First-principles data

Compound	Symmetry	Theory	Remark	Result
PdEuGe	P21/c, #14	r²SCAN+U	-	mean local plus induced spin moment per Eu atom 7.06 Bohr magnetons
FeLaSi	P4/nmm, #129	DFT (r2SCAN)	-	mean local plus induced spin moment per Fe atom 1.86 Bohr magnetons
MgTi2In2	P4/mbm	DFT (r2SCAN)	With all its spins parallel, the crystal lies 54 meV per spin above this order in r2SCAN, which is far less than in the model. So its spins don't follow the model, and none of these values can be relied on	mean local plus induced spin moment per Ti atom 1.37 Bohr magnetons
Rh2Ca2O7	Fd-3m, #227	DFT (r2SCAN)	-	mean local plus induced spin moment per Rh atom 2 Bohr magnetons
Ag2VCl6	P21/c	r²SCAN+U+rVV10	-	mean local plus induced spin moment per V atom 1 Bohr magnetons
TiNbZn	Fmm2	DFT (r2SCAN)	-	mean local plus induced spin moment per Ti atom 0.63 Bohr magnetons
Be2HgCsF8	C2/m, #12	DFT (r2SCAN)	-	mean local plus induced spin moment per Hg atom 1 Bohr magnetons
MnCr	Imma, #74	DFT (r2SCAN)	may be wrong, to judge by measurements	mean local plus induced spin moment per Cr atom 3.29 Bohr magnetons; mean local plus induced spin moment per Mn atom 3.71 Bohr magnetons
Al4FeSc	Pmma, #51	DFT (r2SCAN)	With all its spins parallel, the crystal lies 18 meV per spin above this order in r2SCAN, which is far less than in the model. So its spins don't follow the model, and none of these values can be relied on	mean local plus induced spin moment per Fe atom 0.76 Bohr magnetons
SnMnSr2Cl8	P2/m, #10	r²SCAN+U+rVV10	-	mean local plus induced spin moment per Mn atom 5 Bohr magnetons
CuK6Si2O8	P-1, #2	r²SCAN+U	-	mean local plus induced spin moment per Cu atom 1 Bohr magnetons
Li2InVF6	P1	r²SCAN+U	-	mean local plus induced spin moment per V atom 2 Bohr magnetons
Ru2RhSr3O9	P-3m1, #164	DFT (r2SCAN)	-	mean local plus induced spin moment per Rh atom 0.49 Bohr magnetons; mean local plus induced spin moment per Ru atom 2.67 Bohr magnetons
EuLi2SiO4	P3121, #152	r²SCAN+U	-	mean local plus induced spin moment per Eu atom 7 Bohr magnetons
FeMnMgO4	P4122, #91	DFT (r2SCAN)	-	mean local plus induced spin moment per Mn atom 3.7 Bohr magnetons; mean local plus induced spin moment per Fe atom 4.7 Bohr magnetons
CrSc3Mg2S8	R-3m, #166	DFT (r2SCAN)	-	mean local plus induced spin moment per Cr atom 3 Bohr magnetons
MnEuI4	P2/m, #10	r²SCAN+U	-	mean local plus induced spin moment per Eu atom 6.96 Bohr magnetons; mean local plus induced spin moment per Mn atom 4.98 Bohr magnetons
AlCrVC	P-3m1, #164	DFT (r2SCAN)	With all its spins parallel, the crystal lies 120 meV per spin above this order in r2SCAN, which is far more than in the model. So its spins don't follow the model, and none of these values can be relied on	mean local plus induced spin moment per V atom 0.33 Bohr magnetons; mean local plus induced spin moment per Cr atom 1.39 Bohr magnetons
ZnRhFeTa	F-43m, #216	DFT (r2SCAN)	With all its spins parallel, the crystal lies 9.1 meV per spin above this order in r2SCAN, which is far less than in the model. So its spins don't follow the model, and none of these values can be relied on	mean local plus induced spin moment per Fe atom 1.27 Bohr magnetons
VCr	Pm-3m	DFT (r2SCAN)	-	mean local plus induced spin moment per V atom 1.13 Bohr magnetons; mean local plus induced spin moment per Cr atom 1.83 Bohr magnetons
RuLi2TeO6	Pnn2, #34	DFT (r2SCAN)	-	mean local plus induced spin moment per Ru atom 1.99 Bohr magnetons
Nd2Tc2O7	Fd-3m	DFT (r2SCAN)	-	mean local plus induced spin moment per Tc atom 2.81 Bohr magnetons
NiPdGaF6	C2/c	r²SCAN+U	-	mean local plus induced spin moment per Ni atom 2 Bohr magnetons; mean local plus induced spin moment per Pd atom 1 Bohr magnetons
TcAc2CaO6	P21/c, #14	DFT (r2SCAN)	-	mean local plus induced spin moment per Tc atom 3 Bohr magnetons
FeCs3S3	Cmce, #64	DFT (r2SCAN)	-	mean local plus induced spin moment per Fe atom 4.71 Bohr magnetons
Ba2TmReO6	Fm-3m	DFT (r2SCAN)	-	mean local plus induced spin moment per Re atom 1.98 Bohr magnetons
ReAg2TlBr8	P2/m, #10	r²SCAN+rVV10	-	mean local plus induced spin moment per Re atom 2.2 Bohr magnetons
CoErSi	Pnma, #62	DFT (r2SCAN)	With all its spins parallel, the crystal lies 27 meV per spin above this order in r2SCAN, which is far less than in the model. So its spins don't follow the model, and none of these values can be relied on	mean local plus induced spin moment per Co atom 0.70 Bohr magnetons
SnZr2Sc	P4/mmm, #123	DFT (r2SCAN)	-	mean local plus induced spin moment per Zr atom 0.45 Bohr magnetons
PbFeGe3O7(OH)2·H2O	P21/m, #11	r²SCAN+U	-	mean local plus induced spin moment per Fe atom 4 Bohr magnetons
InMnCa2O5	P21, #4	DFT (r2SCAN)	-	mean local plus induced spin moment per Mn atom 3.91 Bohr magnetons
CoCd2F6	P42/mnm, #136	r²SCAN+U	-	mean local plus induced spin moment per Co atom 3 Bohr magnetons